| crystal | symmetry | system | method | remark | result |
|---|---|---|---|---|---|
| amorphous Ga-Zn oxide (Ga:Zn = 1:2) | - | O atom (bonded to 1 Ga and 2 Zn; 3.73 Å from the defect) at interstitial H (charge -1; as a hydroxyl; nearest metals Zn at 2.4 Å, Zn at 2.4 Å, Zn at 2.4 Å, Zn at 2.7 Å and Ga at 2.9 Å) | LAK on r2SCAN geometries | such values missed their lab check; a learned potential made the glass; it may ionize in a larger cell; metals trap two of the electrons, and in HSE06 such forms are almost never as stable as charge +1; includes a lasting rearrangement of the glass | quadrupole coupling C_Q of ¹⁷O -4.16 MHz |
| gas-phase ligand exchange SiH(N(CH3)2)3 + AlCl3 → SiHCl(N(CH3)2)2 + Al(N(CH3)2)Cl2 | - | - | collision-limit rate theory on ωB97M-V//ωB97X-D3(BJ) | not checked against measurements; no saddle was found, and the real rate may be far lower; the pair may be trapped as a complex; a second search found a slower path, over a saddle | log10 of an upper bound on the reaction probability per collision (100 °C, high-pressure limit) -0.6; log10 of an upper bound on the reaction probability per collision (200 °C, high-pressure limit) -0.4; log10 of an upper bound on the reaction probability per collision (300 °C, high-pressure limit) -0.3; log10 of an upper bound on the reaction probability per collision (400 °C, high-pressure limit) -0.2 |
| amorphous In-Ga oxide (In:Ga = 1:2) | - | O atom (bonded to 2 In and 1 Ga at 1.80 to 2.11 Å), defect-free, quenched sample 8 | HSE06 on r2SCAN geometries | such values missed their lab check; a learned potential made the glass | quadrupole coupling C_Q of ¹⁷O 6.36 MHz |
| NiSi | Pnma, no. 62 | Pt-N pair (Pt on Ni's site and N off-centre on a vacant Ni site), MnP-type structure, 96-site supercell, pair separation 3.44 Å, lattice-site separation 2.65 Å, no shared host neighbors, N coordinated by 3 Si and 1 Ni | r2SCAN meta-GGA | not checked against measurements; may include binding to the vacancy beside N | binding energy (positive if they attract) 0.357 eV |
| CHOH adsorbed on Ir(211) precovered with 12.8 F per nm² | - | 1.09 nm² cell | RPBE//rev-vdW-DF2 | the same calculation in rev-vdW-DF2 missed its lab check on clean surfaces | formation energy (against CH4(g), H2O(g) and H2(g)) 0.95 eV; change in adsorption energy from the clean surface (positive if weaker) -0.15 eV |
| amorphous indium gallium oxide with an atomic In:Ga ratio of 1:5 | - | In atom (bonded to 5 O at 2.05 to 2.21 Å), quenched structure 8, no defects | r2SCAN meta-GGA | such values missed their lab check, which had only other elements; a learned potential made the glass | quadrupole coupling C_Q of ¹¹⁵In 252 MHz; field-gradient asymmetry η 0.79 |
| amorphous GaF3 | - | reaction Ga* + 3 F* + PMe3(g) → Ga vacancy + GaF3(PMe3)(g) at a top Ga atom (originally bonded to 5 F), 1.39 nm² cell | ωB97M-V//r2SCAN+rVV10 | not checked against measurements; one site of one small amorphous model | overall reaction energy per atom removed 1.29 eV |
| amorphous SiO2 with a surface OH density of 4.1 nm⁻² | - | band of the antisymmetric N-C stretch of CH3 bonded to N (the higher in wavenumber of 2 such; one mode per cell) at the reacting site after the step O-H* + SiMe2(NMe2)2 → O-SiMe(NMe2)2* + CH4, lateral cell size 1.5 nm² | rev-vdW-DF2 | one small patch, and a learned potential made the glass; the product may have lower forms | mean length of the stretching bonds 1.457 Å |